PET-OMAD-S (machine-learned potential) predicts that rhombohedral CdZn4S5 in R3m has an enthalpy of formation of -0.8 eV per atom. r2SCAN gives orthorhombic Rb2PbO3 in Cmcm an enthalpy of formation of -1.3 eV per atom.